{"compound": "HfP₂", "space_group": "Pnma", "method": "r2SCAN+rVV10, Reuss's bound at 300 K", "r2SCAN-calculated K_Reuss at room temperature [GPa]": 135.3}
{"compound": "NaZnSn₂", "space_group": "C222₁", "method": "r²SCAN", "mean atomic volume [Å³/atom]": 26}